Computed values

[r2SCAN+D3(BJ)] trigonal B8As7P (P3m1) (remark: doubtful: it includes the strain energy of another functional's geometry): energy relative to the composition-weighted average of BP and BAs in their P63mc forms = 5.080 meV/atom
[PET-MAD-S 1.6+D3(BJ) (machine-learned potential)] trigonal Fr2MgZnI6 (P-3m1): isotropic shear modulus μ (Hill approximation) = 10.61 GPa, VRH-averaged elastic modulus E = 26.34 GPa, Γ-point frequency of the computational cell's topmost phonon branch = 245.1 cm^-1, energy relative to the composition-weighted average of FrMgI3 and FrZnI3 in their P63/mmc forms = -2.675 meV/atom, ν_H = 0.241
[SevenNet-0 (machine-learned potential)] rhombohedral La2RuCu3 (R-3m): min. optical phonon freq. at Γ (imag. as negative) = 41.10 cm^-1
[r2SCAN meta-GGA] trigonal Al2PAs (P3m1): unit cell dimension a = 3.932 angstrom, lattice constant c = 6.466 angstrom, density ρ = 3.066 g/cm³, average nearest-neighbor distance = 2.395 angstrom, shortest center-to-vertex distance in the P coordination polyhedron = 2.379 angstrom, distance from P to its farthest first-shell neighbor = 2.394 angstrom